First-principles data

[HSE06] GeSiB39As39 (Pmm2): computed energy band gap = 1.10 eV
[PBEsol] BaTc2B2 (I4/mmm): volume = 18.3 Å3/atom
[r2SCAN] Ti6Ta2CN7 (R-3m): volume = 9.9 Å3/atom
[r2SCAN+rVV10] BaNiO3-type ZrBaSe3: mass per unit volume = 5.45 g/cm^3, E_compound − E_competing phases = 76 meV per atom, cohesive energy = 5.15 eV atom⁻¹, DOS at the Fermi level = 0.04 per eV per atom